First-principles data

At the r2SCAN+rVV10 level, spinel Lu$_2$CdSe$_4$ shows an electric field gradient asymmetry η at the selenium nucleus of 0.00. According to DFT-r2SCAN, In$_3$AlP$_4$ in P-43m, no. 215 has an electric field gradient asymmetry η at the phosphorus nucleus of 0.00.